Simulation summary

amorphous Al2O3 with 7.2 OH per nm², reaction C3H9OSi* + H2 → C3H10OSi + H* at a full inhibitor layer of hexamethyldisilazane (bound by SiMe3(NHSiMe3) + H* → SiC3H9* + SiC3H11N; 2.7 per nm²), 1.11 nm² cell, gas at 10 Pa / transition-state theory on r2SCAN+rVV10 (remark: this method missed its lab check on layers' densities and losses; one patch of a glass that a learned potential made; the slab has a lower form) / log10 of the rate constant of desorption of the gaseous product in s⁻¹ (250 °C) 7.3 / log10 of the reaction probability per collision (250 °C) -19.4
amorphous HfO2 with 6.7 OH/nm², reaction O-H* + Hf(MeCp)2Me(OMe) → O-Hf(MeCp)2Me* + MeOH (Hf(MeCp)2Me(OMe) = methoxo(methyl)bis(methylcyclopentadienyl)hafnium) at a full inhibitor layer of butanethiol (bound by BuSH + OH* → C4H9S* + H2O; 3.3 per nm²), less one molecule per cell,, 1.19 nm² surface unit cell, gas-phase pressure of 10 Pa / transition-state theory on r2SCAN+rVV10 (remark: not checked against measurements; one patch of a glass that a learned potential made; with estimated vibrations) / log10 of the rate constant of desorption of the gaseous product in s⁻¹ (250 °C) 9.9 / log10 of the reaction probability per collision (250 °C) -4.6
amorphous SiO2 with 4.1 OH/nm², reaction O-H* + Ru(EtCp)2 → O-Ru(EtCp)* + EtCpH (Ru(EtCp)2 = bis(ethylcyclopentadienyl)ruthenium) at a full inhibitor layer of 1,3-dimethylimidazol-2-ylidene (bound by IMe + H* → C5H9N2*; 0.7 per nm²), 1.45 nm² surface unit cell, gas-phase pressure of 10 Pa / transition-state theory on r2SCAN+rVV10 (remark: not checked against measurements; one patch of a glass that a learned potential made; the slab has a lower form; with estimated vibrations) / log10 of the rate constant of desorption of the gaseous product in s⁻¹ (250 °C) 0.6 / log10 of the forward rate per site in s⁻¹, ignoring the reverse reaction (250 °C) -13.7
a-Si3N4 with 4.3 NH2/nm² and 4.3 NH/nm², reaction [C4H10O3Si]H* + Ru(EtCp)2 → [C4H10O3Si]Ru(EtCp)* + EtCpH (Ru(EtCp)2 = bis(ethylcyclopentadienyl)ruthenium) at a full inhibitor layer of butyltrihydroxysilane (bound by Si(nBu)(OH)3 + NH2* → SiC4H11O3* + NH3; 3.4 per nm²), less one molecule per cell,, 1.16 nm² surface unit cell, gas-phase pressure of 10 Pa / transition-state theory on r2SCAN+rVV10 (remark: not checked against measurements; its edge-sharing tetrahedra may be unusually reactive; one patch of a glass that a learned potential made; the reference layer relaxed to a lower form; the slab has a lower form; with estimated vibrations) / log10 of the rate constant of desorption of the gaseous product in s⁻¹ (250 °C) 1.2 / log10 of the forward rate per site in s⁻¹, ignoring the reverse reaction (250 °C) -10.8
amorphous TiO2 with 4.1 OH/nm², reaction O-H* + Ru(EtCp)2 → O-Ru(EtCp)* + EtCpH (Ru(EtCp)2 = bis(ethylcyclopentadienyl)ruthenium) at a full inhibitor layer of (dimethylamino)trimethylsilane (bound by SiMe3(NMe2) + H* → SiC3H9* + C2H7N; 3.4 per nm²), less one molecule per cell,, 1.46 nm² surface unit cell, gas-phase pressure of 10 Pa / transition-state theory on r2SCAN+rVV10 (remark: not checked against measurements; one patch of a glass that a learned potential made; with estimated vibrations) / log10 of the rate constant of desorption of the gaseous product in s⁻¹ (250 °C) 7.1 / log10 of the reaction probability per collision (250 °C) -16.9
hydroxylated monoclinic ZrO2(-111) facet bearing 4.5 bridging OH groups per square nanometer, reaction C4H9O2* + H2 → C4H10O2 + H* at a full inhibitor layer of butanal (bound by butanal + H* → C4H9O*; 3.0 per nm²), 1.33 nm² surface unit cell, gas-phase pressure of 10 Pa / transition-state theory on r2SCAN+rVV10 (remark: this method missed its lab check on layers' densities and losses; the reference surface relaxed to a lower form) / log10 of the rate constant of desorption of the gaseous product in s⁻¹ (250 °C) 3.8 / log10 of the reaction probability per collision (250 °C) -23.0
(2×1)-reconstructed Si0.5Ge0.5(100) with each dimer atom capped by one Cl, reaction Cl* + SiHCl3 → H* + SiCl4, 1.22 nm² surface unit cell, gas-phase pressure of 10 Pa / transition-state theory on optB88-vdW//r2SCAN+rVV10 (remark: not checked against measurements; one random arrangement of the alloy) / log10 of the rate constant of desorption of the gaseous product in s⁻¹ (250 °C) 12.3